{"compound": "rhombohedral NaTaW₂N₄ (sodium tantalum tungsten nitride)", "space_group": "R-3m, rhombohedral", "method": "r²SCAN+rVV10", "modulus of rigidity (G) [GPa]": 151, "Young's modulus (Y) [GPa]": 379}
{"compound": "Sc2GeSe", "space_group": "P63/mmc", "method": "r²SCAN", "modulus of rigidity (G) [GPa]": 49, "Young's modulus (Y) [GPa]": 123}
{"compound": "tetragonal Ta₅Mo₂C₅ (tantalum molybdenum carbide)", "space_group": "I4/mmm, tetragonal", "method": "r²SCAN", "modulus of rigidity (G) [GPa]": 186, "Young's modulus (Y) [GPa]": 465}
{"compound": "triclinic Ag₆Mn₅FeF₃₆ (silver manganese iron fluoride)", "space_group": "P-1, triclinic", "method": "r²SCAN+U", "modulus of rigidity (G) [GPa]": 12, "Young's modulus (Y) [GPa]": 33}
{"compound": "Bi3O4I", "space_group": "P4/mmm", "method": "r²SCAN+rVV10", "modulus of rigidity (G) [GPa]": 39, "Young's modulus (Y) [GPa]": 98}
{"compound": "SrCaBiTaO6", "space_group": "P21", "method": "r²SCAN", "modulus of rigidity (G) [GPa]": 59, "Young's modulus (Y) [GPa]": 152}
{"compound": "tetragonal intermetallic Ni₂Pt", "space_group": "I4/mmm, tetragonal", "method": "r²SCAN", "modulus of rigidity (G) [GPa]": 96, "Young's modulus (Y) [GPa]": 254}
{"compound": "CrNb2AsTe3", "space_group": "P21/m", "method": "r²SCAN", "modulus of rigidity (G) [GPa]": 39, "Young's modulus (Y) [GPa]": 95}
{"compound": "rhombohedral CsGd₃Cu₂O₆ (cesium gadolinium copper oxide)", "space_group": "R-3m, rhombohedral", "method": "r²SCAN+U+rVV10", "modulus of rigidity (G) [GPa]": 34, "Young's modulus (Y) [GPa]": 91}
{"compound": "anti-Ruddlesden-Popper Sr₄P₂O", "method": "r²SCAN", "modulus of rigidity (G) [GPa]": 37, "Young's modulus (Y) [GPa]": 90}
{"compound": "trigonal CuHf₃S₆ (copper hafnium sulfide)", "space_group": "P31m, trigonal", "method": "r²SCAN", "modulus of rigidity (G) [GPa]": 33, "Young's modulus (Y) [GPa]": 83}
{"compound": "Heusler Pd₂MnGe", "space_group": "Fm-3m, cubic", "method": "r²SCAN", "modulus of rigidity (G) [GPa]": 23, "Young's modulus (Y) [GPa]": 66}